First-principles data

Compound & Space group & Case & Functional & Remark & Result \\
\hline
AgBi2F8 & C2/m & - & PBEsol & - & calculated band gap 0.00 eV \\
BaIn6Pb2 & P4/mmm, No. 123 & - & PET-OMAD-S (machine-learned potential) & doubtful: it relaxed to a cell whose proportions differ from the given one's by over 8% & formation energy -0.15 eV per atom \\
cesium hexafluoromanganate(IV) & P-3m1, No. 164 & ε_biax = -1% in the (0001) plane & PBEsol & - & strain normal to the (0001) plane 1.024 % \\
Nb2V2Cr6CoNi & P2/m, No. 10 & - & MACE-MPA-0 (machine-learned potential) & - & bulk modulus 187 GPa \\
double perovskite NaBa2O6I & - & - & PBE0@PBE & - & calculated smallest direct gap 4.985 eV \\
Rh7Ag & Fm-3m, No. 225 & ε_biax = +1.2% in the (001) plane & r2SCAN+rVV10 & - & density of states within about 0.2 eV of the Fermi level 1.463 states/eV per atom; energy relative to the unstrained cell 4.284 meV/atom; mean in-plane stress, positive in tension 4.032 GPa \\
Zr3IrCoNiAl3 & P-6, No. 174 & - & SevenNet-0 (machine-learned potential) & - & bulk modulus 130 GPa \\
CsHgTlCl6 & P312, No. 149 & - & PET-MAD-S 1.6 (machine-learned potential) & without LO-TO splitting & highest zone-center phonon 235 cm⁻¹ \\
TaNb2WS8 & P-6m2, No. 187 & - & vdW-DF-C09 & - & calculated band gap 0.00 eV \\
α-PbO2-type magnesium hydride & - & uniaxial strain ∥ [010]: +1.6%, transverse dimensions constant & vdW-DF-cx & - & electron effective mass 0.51 electron masses \\
LiCo3C & Pm-3m, No. 221 & - & MS-PBEl & doubtful & volume 10.7 Å³ per atom \\
W2MoReSe8 & Imm2, No. 44 & ε_biax = +3% in the (010) plane & rev-vdW-DF2 & - & density of states within about 0.4 eV of the Fermi level 0.286 states/eV per atom; energy relative to the unstrained cell 18.94 meV/atom; mean in-plane stress, positive in tension 4.583 GPa \\